Calculated properties

Rb₂PtTeSe in Imm2, No. 44 was studied in HSE06, where its calculated bandgap energy equals 1.87 eV. Within r²SCAN, Y2ZrPt2 in P4/mbm is found to have an unscreened Drude plasma energy of 3.17 eV, a minimum principal-axis bare plasma energy ħω_p,min of 2.70 eV, a lowest plasmon energy ħω_pl of 12.13 eV, a quasi-static Q_LSPR (−ε_1/ε_2) at 633 nm of 0.03, a solar absorptivity of the opaque material of 43 % and a visible light transmittance of a 10 nm film of 24 %. Within r²SCAN, K2NaCo(CN)6 in P21/c is found to have an average Bader volume of K of 21.9 Å³, an average Bader volume of Na of 8.8 Å³, an average Bader volume of Co of 7.7 Å³, an average Bader volume of C of 10.6 Å³ and an average Bader volume of N of 23.6 Å³. Within r²SCAN, AuSn₂ in Pbca, No. 61 is found to have an average Au Bader charge of -0.91 e and an average Sn Bader charge of 0.46 e.